Calculated properties

Q: What does HSE06-D3(BJ)//r²SCAN+rVV10 with a ωB97M-V cluster correction give for the etch step (*O)SiF3 + H(g) → *O• + SiHF3(g) (H• breaking the last Si-O back bond, from the Si side; once the site has reacted with 1 HF) on hydroxylated (0001) surface of α-quartz SiO2 with 9.7 geminal Si-OH groups per nm² (1.44 nm² cell) (remark: not checked against measurements)?
A: The pre-reaction adsorption energy (negative = favorable) is 0.01 eV, the ΣE(isolated products) − ΣE(isolated reactants) is 2.12 eV, the energy change on forming the adsorbed products from the separated reactants is 1.71 eV and the desorption energy E_des of the volatile product is 0.41 eV.

Q: What does HSE06-D3(BJ)//r²SCAN+rVV10 with a ωB97M-V cluster correction give for the reaction N-H* + Ta(NtBu)(NMe2)3 → N-Ta(NtBu)(NMe2)2* + HNMe2 (first ligand exchange) on β-Si3N4(0001) slab with 6.0 NH2 and 6.0 NH surface sites per nm² (1.50 nm² cell) (remark: not checked against measurements)?
A: The adsorption energy prior to reaction (negative values indicate binding) is -0.96 eV, the final-state energy with the by-product desorbed, referenced to the isolated reactants is -0.85 eV, the pre-desorption reaction energy E_rxn (vs. separated reactants) is -0.96 eV and the volatile by-product desorption energy is 0.11 eV.

Task: estimate the rev-vdW-DF2//r²SCAN+rVV10 result for the reaction O-H* + SnCl4 → O-SnCl3* + HCl (first ligand exchange) on hydroxylated monoclinic HfO2(-111), with 2.3 terminal OH and 2.3 bridging OH per nm² (1.31 nm² cell) (remark: not checked against measurements).
Answer: adsorption energy prior to reaction (negative values indicate binding) -1.71 eV, final-state energy with the by-product desorbed, referenced to the isolated reactants -0.56 eV, final-state energy with the by-product desorbed, referenced to the isolated reactants (best site found) -0.72 eV, pre-desorption reaction energy E_rxn (vs. separated reactants) -1.16 eV and volatile by-product desorption energy 0.60 eV

Q: What does RPBE//r²SCAN+rVV10 give for the reaction GeH2(g) + Cl* → GeH2Cl* (insertion in a surface bond) at a surface Si atom on (111)-oriented Si surface capped with Cl atoms (1.15 nm² cell) (remark: not checked against measurements)?
A: The adsorption energy prior to reaction (negative values indicate binding) is 0.06 eV and the product energy relative to the isolated reactants is -1.07 eV.

Q: What does RPBE//r²SCAN+rVV10 give for the etch step (*Ge)SiF3 + HCl(g) → *GeH + SiClF3(g) (HCl breaking the last Si-Ge back bond) on Ge(111), with one H on each top Ge atom (1.25 nm² cell) (remark: not checked against measurements)?
A: The pre-reaction adsorption energy (negative = favorable) is 0.05 eV, the ΣE(isolated products) − ΣE(isolated reactants) is -0.66 eV, the energy change on forming the adsorbed products from the separated reactants is -0.53 eV and the desorption energy E_des of the volatile product is -0.13 eV.

Q: What does ωB97M-V//r²SCAN+rVV10 give for the reaction GeH4(g) + H* → GeH3* + H2(g) (exchange with a surface group; the molecule's H atom bonds to the surface group's H atom, and the rest of the molecule stays on the surface) at a surface In atom on InN (0001) face covered with adsorbed hydrogen (H on three top atoms in four, 1.30 nm² cell) (remark: not checked against measurements)?
A: The adsorption energy prior to reaction, negative for binding is -0.58 eV, the energy change on going from the separated reactants to the separated products is -0.43 eV, the pre-desorption reaction energy, from separated reactants to adsorbed products is -0.64 eV and the energy of desorption of the gaseous product is 0.21 eV.

Task: estimate the r²SCAN+rVV10 result for the etch step (*Si)2SiCl2 + HCl(g) → (*Si)SiCl3 + *SiH (HCl breaking the Si-Si back bond; once the site has reacted with 1 HCl) on (100)-oriented Si0.5Ge0.5 with a 2×1 surface whose dimer atoms each carry one Cl (at the Si that starts bonded to Cl at 2.06, Cl at 2.07, Si at 2.36 and Si at 2.38 Å, whose 2.38 Å bond breaks, 1.22 nm² cell) (remark: not checked against measurements; includes the strain of a crowded layer; one random arrangement of the alloy).
Answer: pre-reaction adsorption energy (negative = favorable) -0.18 eV and ΔEr for the best of the sites examined (separated reactants to product) -0.75 eV